r²SCAN gives a (111)-oriented cubic RuRhZnSn surface in F-43m (a half-occupied layer of Rh termination above Sn) a work function of 4.67 eV.